First-principles data

r2SCAN + dilute-defect thermodynamics run on monoclinic CuAl [C2/m], Cu-rich by 0.2 at.%, β = 125° (remark: this method missed its lab check on diffusion in compounds; a lower path may exist) finished: Arrhenius activation energy of D_c for the Al antisite-vacancy pair at 300 °C, including defect formation and migration = 2.98 eV, Arrhenius activation energy of D_c for the Cu antisite-vacancy pair at 300 °C, including defect formation and migration = 2.27 eV
PBEsol + dilute-defect thermodynamics run on orthorhombic Cu₃Al [Pmmn], Cu content 0.2 at.% above stoichiometry, b axis longer than a (remark: the same calculation in r2SCAN missed its lab check on diffusion in compounds; a lower path may exist) finished: effective activation energy for diffusion along a via the Al antisite-vacancy pair at 300 °C (formation + migration) = 2.69 eV, Q_eff for a-axis diffusion via divacancies at 300 °C, E_f + E_m = 3.30 eV
RPBE + dilute-defect thermodynamics run on Al3V [I4/mmm], 0.2 at.% excess V, D022 structure (remark: the same calculation in r2SCAN missed its lab check on diffusion in compounds; uses lower magnetic states in which it wasn't relaxed) finished: Arrhenius activation energy of D_c for the Al antisite-vacancy pair at 300 °C, including defect formation and migration = 9.22 eV, Arrhenius activation energy of D_c for the V antisite-vacancy pair at 300 °C, including defect formation and migration = 2.32 eV
r2SCAN + dilute-defect thermodynamics run on trigonal Ni₂Al₃ [P-3m1], Al-rich by 0.2 at.% (remark: this method missed its lab check on diffusion in compounds; a lower path may exist) finished: Arrhenius activation energy of D_c for the Al antisite-vacancy pair at 300 °C, including defect formation and migration = 3.02 eV, Arrhenius activation energy of D_c for the Ni antisite-vacancy pair at 300 °C, including defect formation and migration = 7.59 eV, effective activation energy for divacancy-mediated diffusion along the c axis at 300 °C (formation + migration) = 4.68 eV, E_a,eff for Ni_i-mediated diffusion along [001] at 300 °C (formation + migration) = 6.11 eV